Computed values

HfTiC (No. 12) by r2SCAN meta-GGA => Drude plasma frequency 3.11 eV, √⟨v_F²⟩ 3.16 ×10⁵ m/s, bulk resistivity × electron mean free path 17.0 ×10⁻¹⁶ Ω m², minimum plasma energy ħω_p 2.40 eV, ħω_p (max) 3.55 eV, ρλ along the most favorable axis 12.8 ×10⁻¹⁶ Ω m²